PBEsol predicts that the CsLiCu2Br4 (100) surface [No. 23] (9.8 Å film) has an ionization potential of 5.30 eV.
r²SCAN predicts that the Ga5P3Sb2 (010) surface [No. 44] (10.1 Å film) has an ionization potential of 4.87 eV.